{"compound": "In-Ga-Zn oxide (amorphous, 1:3:6 metal atomic ratio)", "system": "O atom (bonded to 1 Ga and 2 Zn; 3.77 Å from the defect) at an O vacancy holding one H (charge +1; as H on metal; the missing O was bonded to 4 Zn; nearest metals Zn at 2.0 Å, Zn at 2.0 Å, Zn at 2.9 Å, Zn at 2.9 Å and Zn at 3.3 Å)", "method": "r²SCAN", "remark": "such values missed their lab check; a learned potential made the glass", "¹⁷O quadrupolar coupling constant C_Q [MHz]": 5.04, "electric field gradient asymmetry parameter": 0.51}